Computed values

| compound | space group | system | theory | result |
|---|---|---|---|---|
| Ag3Cu2NiIn2 | Amm2 | - | PET-OMat-S (machine-learned potential) | formation energy from the elements 0.04 eV/atom |
| MgCo6P4 | P-6m2 | under uniaxial strain of +2% in the [0001] direction, other dimensions fixed | DFT-PBEsol | theoretical electronic band gap 0.00 eV |